{"compound": "CuAl2P5", "space_group": "Pmn21", "method": "r²SCAN", "net magnetic moment μ [Bohr magnetons per atom]": 0.0}
{"compound": "CaGeN2", "space_group": "Pna21", "method": "LDA", "net magnetic moment μ [Bohr magnetons per atom]": 0.0}